Calculated properties

r2SCAN-D4/SMD//B3LYP-D4 gives the reaction of H₃PO₄ with Si(OSiH₃)₂(OH)–OH (model compound for SiO₂) that cleaves the Si–O linkage in aqueous solution (3 additional explicit water molecules, 1 M etchant, associative mechanism) (remark: this method missed its lab check; in ωB97M-V/SMD it lies below a neighboring minimum, so is no barrier from that side) a Gibbs energy of the second transition state relative to the separated reactants (H transfer, 25 °C) of 45.7 kJ/mol.